{"compound": "strontium gallium hydride (SrGa2H2)", "space_group": "P-3m1", "method": "optB88-vdW", "density of states within about 0.2 eV of the Fermi level [states/eV per atom]": 0.049}
{"compound": "TaReSe3Te", "space_group": "P3m1", "method": "MS2", "density of states within about 0.2 eV of the Fermi level [states/eV per atom]": 0.836}